Computed values

## AlN, Ca_Al defect, charge +1, spin 1, about Cs symmetry
r2SCAN on HSE06 geometries results
combined contribution of all aluminum atoms to the net spin magnetisation: -0.01 electrons
combined contribution of all calcium atoms to the net spin magnetisation: 0.10 electrons
combined contribution of all nitrogen atoms to the net spin magnetisation: 1.91 electrons

## alpha-Al2O3 (No. 167), nearest-neighbor C_Al–Zn_Al pair, charge +1, spin 1/2, about C1 symmetry
DD-PBE0 on HSE06 geometries results
combined contribution of all aluminum atoms to the net spin magnetisation: -0.01 electrons
combined contribution of all carbon atoms to the net spin magnetisation: 0.00 electrons
combined contribution of all oxygen atoms to the net spin magnetisation: 1.00 electrons
combined contribution of all zinc atoms to the net spin magnetisation: 0.01 electrons